DFT results

Pd1 Rh1 V1 (Cmcm, orthorhombic) | r²SCAN | shear modulus μ 77.5 GPa | modulus of elasticity in tension 208 GPa | Poisson's ratio ν 0.34 | crystal density 10.4 g cm⁻³ | hydrostatic bulk modulus 218 GPa | universal anisotropic index 0.76